First-principles data

* amorphous InGaZnO4 of low density (5.53 g/cm³), Ga atom (bonded to 4 O; 3.32 Å from the defect) at an O vacancy (charge +2; the missing O was bonded to 1 In, 2 Ga and 1 Zn; nearest metals In at 2.4 Å, Ga at 2.5 Å, Zn at 2.5 Å, Ga at 2.7 Å and Ga at 3.3 Å): DFT (r2SCAN) (remark: not checked against measurements; a learned potential made the glass; without the cell's charged background, about 0.2 eV higher per unit of positive charge; with the core hole its sign may differ) initial-state gallium 1s core-electron binding energy minus its mean value in the film without defects -0.33 eV, Ga 1s binding energy shift in the initial-state approximation, relative to the same atom without the defect -0.12 eV